With HSE06 on r2SCAN geometries, we obtain for an O atom (bonded to 1 In and 2 Ga at 1.86 to 2.12 Å) in underdense amorphous InGaZnO4 of density 5.24 g/cm³ (quenched, defect-free, sample ID 5) (remark: such values missed their lab check; a learned potential made the glass) a ¹⁷O QCC (C_Q) of 5.68 MHz.